Computed values

| Crystal | Space group | System | Method | Remark | Result |
|---|---|---|---|---|---|
| gaseous BMe2(hmds) | - | hmds: bis(trimethylsilyl)amido | PBE0-D3(BJ) | - | B-C bond distance, center to ligand 1.584 Å; B-N bond distance, center to ligand 1.433 Å; q(B) of the central atom, IAO 0.37 e; net Bader charge on the B center 2.08 e |
| transition state of the gas-phase reaction Hf(CH3O)(MeCp)2(CH3) + cyclo[NHSiH2NHSiH2] → Hf(NHSiH2NHSiH2CH3)(CH3O)(MeCp)2 | - | singlet path; second reactant: a molecular model of a silazane ring of two Si; surface modeled: silicon nitride | ωB97X-D3(BJ) | - | bond-forming Si···C distance 2.31 Å; Mayer bond order of the developing silicon–carbon bond 0.52 |
| aqueous [Cu(OH)(H2O)5]⁺ | - | octahedral, doublet | ωB97M-V/SMD//B3LYP-D4 with no outer waters | - | Cu-OH bond order (Wiberg) 0.37; lowest Wiberg index between copper and an aqua ligand 0.08; max Wiberg BO for Cu–aqua bonds 0.15 |
| non-crystalline HfO<sub>2</sub> with 6.7 surface OH groups per square nanometer | - | dimethylbis(methylcyclopentadienyl)hafnium adsorbed on a full inhibitor layer of aniline (bound by aniline + OH* → C6H6N* + H2O; 4.2 per nm²), less one molecule per cell,, 1.19 nm² of surface per supercell | transition-state theory on optB88-vdW//r2SCAN+rVV10 | not checked against measurements; one patch of a glass that a learned potential made; with estimated vibrations | Arrhenius activation energy of molecular desorption at 250 °C 0.93 eV; log10(k<sub>des</sub>/s⁻¹) for molecular desorption at 150 °C 7.2; log10(k<sub>des</sub>/s⁻¹) for molecular desorption at 250 °C 9.4; log10(k<sub>des</sub>/s⁻¹) for molecular desorption at 350 °C 10.8 |
| substitutional La on the Hf site with a paired O vacancy at the 180° domain boundary on the (010) plane in polar Pca2₁ Hf<sub>0.5</sub>Zr<sub>0.5</sub>O<sub>2</sub> | - | one defect pair of net charge +1 per 53 Å² of wall, located at (0, 0, 0) and (-0.25, -0.25, -0.25) of the non-polar parent cell, 3-coordinate oxygen site, cation species alternating plane by plane along c, tetragonal pattern conserved, polar layers in registry | r2SCAN on r2SCAN+rVV10 geometries | not checked against measurements; the defect's form is only metastable; uncorrected for its images' field, which can attract the wall; the defect changes its form as the wall passes | absolute difference in defect energy between the two domains 0.291 eV |
| non-crystalline Al<sub>2</sub>O<sub>3</sub> with 7.2 surface OH groups per square nanometer | - | tetrakis(dimethylamido)molybdenum adsorbed on a full inhibitor layer of (dimethylamino)trimethylsilane (bound by SiMe3(NMe2) + H* → SiC3H9* + C2H7N; 2.7 per nm²), less one molecule per cell,, 1.11 nm² of surface per supercell | r2SCAN+rVV10 | one patch of a glass that a learned potential made; the slab has a lower form | minimum H(molecule)–Al(surface) distance 2.93 Å; height of the precursor's Mo relative to the undisturbed layer's topmost non-H atom 0.9 Å; net charge of the adsorbed molecule by Bader charge analysis 0.01 e |
| gaseous RuF(CO)3 | - | name: tricarbonylfluororuthenium | r2SCAN-D4//ωB97X-D3(BJ) | not checked against measurements | IE_v 9.30 eV; IE_ad 8.05 eV; EA_vert 2.37 eV; AEA 2.86 eV; anion vertical electron detachment energy (VEDE) 3.53 eV |
| V_O near the interfaces of a HfO<sub>2</sub>/SiO<sub>2</sub> bilayer on Si(110) | - | 0.5 Å into the amorphous SiO2 from interface 1, the upper (110) face of Si against SiO2, total charge 0, reaction: Si-Si + H2 → Si-H + H-Si | r2SCAN + harmonic transition-state theory | one path at one site in one model; only H's modes are counted; no tunnelling; not checked against measurements | ratio of forward rate constants for H and D, k<sub>f</sub>(H)/k<sub>f</sub>(D), at 125 °C 2.6; ratio of forward rate constants for H and D, k<sub>f</sub>(H)/k<sub>f</sub>(D), at 400 °C 2.2; reverse-rate isotope ratio, H over D, at T = 125 °C 2.7; reverse-rate isotope ratio, H over D, at T = 400 °C 2.0 |
| Mo(CH<sub>2</sub>CHCH<sub>2</sub>)<sub>2</sub>* → Mo(CH<sub>2</sub>CHCH<sub>2</sub>)* + CH<sub>2</sub>CHCH<sub>2</sub>* on Mo(110) | - | - | RPBE//rev-vdW-DF2 | this method puts whole depositions too far uphill | reaction energy with each species adsorbed separately 0.18 eV |
| (001) slab in vacuum with 5 cation layers cleaved from bulk α-PbO<sub>2</sub>-type TiO<sub>2</sub> (space group Pbcn) | - | Miller indices referred to a 4.5 × 5.5 × 4.9 Å cell, clean surface | PBEsol on r2SCAN+rVV10 geometries | not checked against measurements | surface energy per unit area (mean of both faces) 1.23 J/m²; absolute value of the vacuum-level discontinuity across the film 0.00 eV |
| LuNi2Si2 | I4/mmm | r2SCAN structure | r²SCAN | - | (ρ₀λ)_a, constant mean free path 11.5 ×10⁻¹⁶ Ω m²; ρ₀λ product along c (constant mean free path approximation) 7.39 ×10⁻¹⁶ Ω m²; ratio λ/⟨σ⟩ of mean free path to direction-averaged conductivity (constant λ) 9.71 ×10⁻¹⁶ Ω m² |
| CaPdIn<sub>4</sub> | Cmcm | after r2SCAN structural relaxation, unit cell with a < c < b | r2SCAN + Boltzmann transport with a constant relaxation time | this method missed its lab check on Hall coefficients for a constant mean free path | ordinary Hall coefficient R<sub>0</sub> at 295 K in a weak field parallel to a (negative for electron-like carriers) 0.485 ×10⁻¹⁰ m³/C; low-field Hall coefficient R<sub>0</sub> for H ∥ b at T = 295 K 0.036 ×10⁻¹⁰ m³/C; ordinary Hall coefficient R<sub>0</sub> in the low-field limit (T = 295 K, H ∥ c, negative for electrons) 2.26 ×10⁻¹⁰ m³/C; ordinary R<sub>H</sub> at 295 K (low-field limit, directional average, negative if electron-like) 0.927 ×10⁻¹⁰ m³/C |
| oxygen interstitial (O_i) in a-In-Ga-Zn-O with In:Ga:Zn = 1:3:6 | - | at a site where it rests at charge 0 as a peroxide ion, with O bonded to Ga at 1.95 Å, Zn at 2.00 Å, Zn at 2.23 Å, and O bonded to In at 2.31 Å, In at 2.36 Å, Fermi level at the conduction band minimum, against ½O2 | HSE06 | a learned potential made the glass; not checked against measurements, and a related check on crystals missed; one site in one model; includes a lasting rearrangement of the glass | E^f (q = -2) -1.22 eV |
| bilayer H-MoTe<sub>2</sub> with 3R-type AbA BcB stacking | - | vertical pressure P<sub>z</sub> = 2 GPa, site labels in bottom-up order, uppercase anions | r2SCAN+rVV10 | not checked against measurements | interlayer spacing d (between the facing atomic planes) 3.302 Å; potential step (top vacuum minus bottom vacuum) -80.7 mV; frequency of the shearing vibration between rigid layers 19.8 cm-1; rigid-layer compressional mode frequency 32.3 cm-1; energy separation of the two uppermost valence bands at the K point 95 meV; change in average atomic-site electrostatic potential from the bottom layer to the top layer -76.7 mV |
| conversion of the ring species cyclo[CCHCHCH(O)CHCH]* to cyclo[CCCHCH(O)CHCH]* with release of H* onto Ru(10-15) | - | - | harmonic transition-state theory on rev-vdW-DF2 | this method missed its lab check on barriers | decadic logarithm of the forward rate coefficient in s⁻¹ at 200 °C 7.1; decadic logarithm of the forward rate coefficient in s⁻¹ at 300 °C 8.2; decadic logarithm of the forward rate coefficient in s⁻¹ at 400 °C 9.0; lg(k<sub>rev</sub>/s⁻¹) at 300 °C, site-normalised, unit coverages 6.1 |
| single W atom on S-deficient freestanding monolayer 1T-PtS<sub>2</sub>, one S atom removed from the top surface | - | - | RPBE on r2SCAN+rVV10 geometries | not checked against measurements; assumes that the spin changes freely; a lower state that displaces an atom of the sheet isn't counted | E<sub>b</sub> for penetration through the sheet, from the most stable site 3.47 eV |
| IrAl | Pm-3m | Ir_Al–V_Al defect complex | RPBE + transition-state theory with r2SCAN vibrations | the same calculation in r2SCAN missed its lab check on diffusion in compounds; an unusually small prefactor, for which the harmonic approximation is untested | lg D of the migrating defect, D in cm² s⁻¹, 300 °C -17.3 |
| the gas-phase reaction Si(nPr)(OMe)3 → SiH(OMe)3 + propene | - | - | CCSD(T)//PBE0-D3(BJ) | not checked against measurements | one-step activation enthalpy at 298 K 327.7 kJ/mol |
| reaction Ir(MeCp)(cod)(g) + 14 HCOOH(g) → Ir(s) + 28 CO(g) + 47/2 H2(g) | - | cod: 1,5-cyclooctadiene | r2SCAN+rVV10//rev-vdW-DF2 | this method missed its lab check, putting depositions too far uphill | E<sub>elec</sub>(products) − E<sub>elec</sub>(reactants) 37.84 eV; Gibbs free energy change at 200 °C for gaseous reactants and products each at 1 bar 7.32 eV; Gibbs free energy change at 300 °C for gaseous reactants and products each at 1 bar 2.24 eV; Gibbs free energy change at 400 °C for gaseous reactants and products each at 1 bar -2.88 eV |
| α-germanium telluride | R3m | substitutional B on the Te site, at the chemical-potential limit giving the lowest formation energy, Δμ(B) = -0.02 eV, Δμ(Te) = -0.08 eV (elemental references) | r2SCAN+rVV10 with HSE06 band edges + a hydrogenic model with r2SCAN's band mass | not checked against measurements | ΔE<sub>f</sub>(q = 0) with the Fermi energy at the VBM 3.31 eV; ΔE<sub>f</sub>(q = -1) with the Fermi energy at the VBM 3.31 eV; ΔE<sub>f</sub>(q = -2) with the Fermi energy at the VBM 3.31 eV |
| In-Ga-O in the amorphous phase (In:Ga at. ratio 1:1) | - | Ga atom (bonded to 4 O; 3.22 Å from the defect) at an O vacancy (charge 0; the missing O was bonded to 3 In; nearest metals In at 1.8 Å, In at 2.0 Å, In at 2.0 Å, Ga at 3.2 Å and In at 3.6 Å) | r²SCAN | not checked against measurements; a learned potential made the glass; with the core hole its sign may differ | initial-state Ga 1s core-level shift (CLS) from the mean Ga binding energy in the defect-free film 0.31 eV; initial-state Ga 1s core-level shift (CLS) from the same atom's binding energy in the pristine structure 0.06 eV |
| N on O's site in amorphous InGaZnO4 of low density (5.53 g/cm³) | - | at an O site originally bonded to Ga at 1.85 Å, Zn at 1.87 Å, Zn at 1.97 Å | HISS | a learned potential made the glass; not checked against measurements, and a related check on crystals missed; one site in one model | energy change on filling the oxygen vacancy from ½N<sub>2</sub> (charge 0 before and -1 after, Fermi level at the conduction band edge, negative if favourable) 0.42 eV; energy change on filling the oxygen vacancy from ½N<sub>2</sub> (charge +2 before and -1 after, Fermi level at the conduction band edge, negative if favourable) 0.20 eV |
| the third transition state in the aqueous cleavage of the Si-O bond of SiF3-OSi(OH)3 (a cluster model of SiO2) by H3PO4 | - | 3 further explicit waters, etchant at 1 mol/L, associative path; at this point: H transfer | ωB97M-V/SMD//B3LYP-D4 | - | WBI(Si–O_leaving) 0.41; IAO-derived charge of the silicon center 1.96 e; leaving-oxygen IAO charge -0.89 e |
| silicon carbide | P6<sub>3</sub>mc | knocked-on silicon atom, 4H polytype, PKA on one of the inequivalent sites with 4 C nearest neighbors, 192-atom supercell at 0 K, recoil along [0.71 0.07 -0.78 1], 22° from the direction to a bonded neighbor, impact parameter 0.7 Å with the C atom 1.8 Å ahead | r2SCAN molecular dynamics | - | maximum excursion d<sub>max</sub> of the primary knock-on atom (PKA) following a recoil of 42.8 eV 2.74 Å; maximum excursion d<sub>max</sub> of the primary knock-on atom (PKA) following a recoil of 51.4 eV 2.93 Å; maximum excursion d<sub>max</sub> of the primary knock-on atom (PKA) following a recoil of 61.6 eV 3.17 Å; maximum excursion d<sub>max</sub> of the primary knock-on atom (PKA) following a recoil of 67.5 eV 4.37 Å; maximum excursion d<sub>max</sub> of the primary knock-on atom (PKA) following a recoil of 74 eV 4.54 Å |
| gaseous AlCl3(CO)⁻ | - | doublet, anion of: carbonyltrichloroaluminium | ωB97X-D3(BJ) | - | center-to-ligand Al-Cl separation 2.153 Å; Al–C interatomic distance 2.024 Å; smallest angle between Al–C and Al–Cl bonds at the same Al atom 106 degrees; widest C–Al–Cl angle 115 degrees; min ∠Cl-Al-Cl 110 degrees; largest chlorine–aluminum–chlorine bond angle 111 degrees |
| tetragonal P42/nmc phase of ZrO<sub>2</sub> with 6.25% Si on cation sites, the dopants filling neighbouring cation planes one after another, planes normal to the polar phase's c axis | - | σ = 0, Zr<sub>30</sub>Si<sub>2</sub>O<sub>64</sub> supercell | r²SCAN | not checked against measurements | average ion-clamped dielectric constant ε<sub>∞</sub> 4.96 |
| gaseous GeH | - | name: germylidyne radical | ωB97X-D3(BJ) | - | Ge–H interatomic distance 1.594 Å |
| gaseous TiH3(SH) | - | name: trihydrido(sulfanyl)titanium | ωB97M-V//ωB97X-D3(BJ) | not checked against measurements | IE_v 10.49 eV; AIE (cation rearranges) 7.51 eV; EA_vert 1.55 eV; AEA 2.03 eV; anion vertical electron detachment energy (VEDE) 2.30 eV |
| gaseous Ir(CO)(PMe3) | - | name: carbonyl(trimethylphosphine)iridium | r2SCAN-D4//ωB97X-D3(BJ) | not checked against measurements; includes a large, rough spin-orbit shift | IE_ad 6.62 eV; EA_vert 0.50 eV; AEA 1.04 eV |
| the reaction CCHCHCHCCC* → CCHCHCHC* + C2* on Al/Co-terminated CoAl(110) | - | - | harmonic transition-state theory on r2SCAN+rVV10//rev-vdW-DF2 | the same calculation in rev-vdW-DF2 missed its lab check on barriers; the slab's lower magnetic state isn't used | decadic logarithm of the forward rate coefficient in s⁻¹ at 200 °C 10.3; decadic logarithm of the forward rate coefficient in s⁻¹ at 300 °C 10.8; decadic logarithm of the forward rate coefficient in s⁻¹ at 400 °C 11.1 |
| gaseous HfH(NMe2)3 | - | name: tris(dimethylamido)hydridohafnium | binary-encounter-Bethe (BEB) theory on Hartree-Fock orbitals with an ωB97M-V threshold | not checked against measurements; Hartree-Fock's electronic state may differ from DFT's | total ionization cross section at an incident electron energy of 70 eV 27.6 Å²; total ionization cross section at an incident electron energy of 100 eV 26.9 Å²; total ionization cross section at an incident electron energy of 200 eV 21.5 Å²; total ionization cross section at an incident electron energy of 500 eV 12.6 Å²; total ionization cross section at an incident electron energy of 1000 eV 7.66 Å² |
| gas-phase EI fragmentation pathway IrF<sub>3</sub>(NH<sub>2</sub>) + e⁻ → IrF<sub>2</sub>(NH<sub>2</sub>) + F⁺ + 2e⁻ | - | - | r2SCAN-D4//ωB97X-D3(BJ) | not checked against measurements | E<sub>th</sub> (thermochemical, 0 K) 21.58 eV |